Crystal & Case & Theory & Remark & Initial-state C 1s core-level shift ΔE_B with respect to the perfect crystal for the atom at 3.3 Å from the defect centre [eV] & Initial-state C 1s core-level shift ΔE_B with respect to the perfect crystal for the atom at 3.4 Å from the defect centre [eV] & Initial-state C 1s core-level shift ΔE_B with respect to the perfect crystal for the atom at 3.7 Å from the defect centre [eV] & Initial-state C 1s core-level shift ΔE_B with respect to the perfect crystal for the atom at 4.9 Å from the defect centre [eV] \\
\hline
4H-SiC & pair made of the carbon self-interstitial and interstitial oxygen (C(i)–O(i)), 4H, q = 0, C site (4 × Si at 1.88–1.90 Å) & r2SCAN & such values missed their lab check & 0.10 & 0.28 & 0.20 & -0.47 \\